1. Bi2Sb2Se3Te3 (#6), sheared by +4.5% between the [100] and [010] axes: PBE+D3(BJ) mean nearest-neighbour distance 2.933 Å, smallest first-neighbour distance of tellurium 2.962 Å, longest Te bond length in the first coordination shell 3.235 Å
2. glaserite-type K3NaCr2O8: DFT (LDA) computed smallest direct gap 2.972 eV
3. Mn2PtNi9 (#123): MACE-MPA-0 (machine-learned potential) min. optical phonon freq. at Γ (imag. as negative) 88.60 cm-1
4. Zn2SbBr (#156), [1-100] axis strained uniaxially by +1%: PBE+D3(BJ) mean ε_trans -0.454 %
5. InGaS2 (#187): PBE+D3(BJ) min. optical phonon freq. at Γ (imag. as negative) 26.34 cm-1
6. W2Mo (#164), (0001) plane strained biaxially by -1.5%: EAM (force field) E_strain 11.77 meV per atom, mean in-plane stress σ_∥ (positive = tensile) -7.987 GPa
7. Co3Al (Immm): DFT-PBEsol net magnetic moment μ 1.08 μ_B/atom
8. RuCo (Pm): DFT-PBEsol shortest interatomic distance involving Ru 2.512 Å